Simulation summary

CaIrSn [Pnma] | r2SCAN+rVV10 | total magnetic moment per atom 0.00 Bohr magnetons per atom
Bi4Te3Se3 [Cm] | r2SCAN+rVV10 | total magnetic moment per atom 0.00 Bohr magnetons per atom
Cu3InBi2 [Cmcm] | r2SCAN+rVV10 | total magnetic moment per atom 0.00 Bohr magnetons per atom
BaHg intermetallic [Pm-3m] | r2SCAN | total magnetic moment per atom 0.00 Bohr magnetons per atom
yttrium scandium zirconium oxide Y15ScZr16O56 [R-3m] | r2SCAN | total magnetic moment per atom 0.00 Bohr magnetons per atom
FeIr intermetallic [Pm-3m] | r2SCAN | total magnetic moment per atom 0.00 Bohr magnetons per atom
Hg7Cd4 intermetallic [P-6m2] | r2SCAN | total magnetic moment per atom 0.00 Bohr magnetons per atom
gamma-Ti3O5 [C2/c] | r2SCAN+U (remark: the magnetic order is undecided) | total magnetic moment per atom 0.25 Bohr magnetons per atom
Sm2Ta3O8S2 [Pbam] | r2SCAN (remark: 4f moments left out) | total magnetic moment per atom 0.00 Bohr magnetons per atom
terbium cobalt silicide TbCoSi [Pnma] | r2SCAN (remark: 4f moments left out) | total magnetic moment per atom 0.00 Bohr magnetons per atom
scandium titanium nitride ScTiN2 [P4/mmm] | r2SCAN | total magnetic moment per atom 0.00 Bohr magnetons per atom
lithium tin arsenide LiSn2As3 [Cc] | r2SCAN+rVV10 | total magnetic moment per atom 0.00 Bohr magnetons per atom
MgAgSb (magnesium silver antimonide) [F-43m] | r2SCANh | total magnetic moment per atom 0.00 Bohr magnetons per atom
InGaTeSe [P-6m2] | r2SCAN | total magnetic moment per atom 0.00 Bohr magnetons per atom
TiNiSb [F-43m] | r2SCAN+rVV10 | total magnetic moment per atom 0.00 Bohr magnetons per atom
ZrTa3C4 [Pm-3m] | r2SCAN | total magnetic moment per atom 0.00 Bohr magnetons per atom